Calculated properties

Compound & Method & Minimum W(ads)-W(surf) bond distance [Å] & Shortest N-W distance (adsorbate N, surface W) [Å] & W-N bond length of the adsorbed species [Å] & C-N bond length of the adsorbed species [Å] \\
\hline
W(N(CH3)2) adsorbed on W(110) & rev-vdW-DF2 & 2.48 & 2.22 & 2.12 & 1.48 \\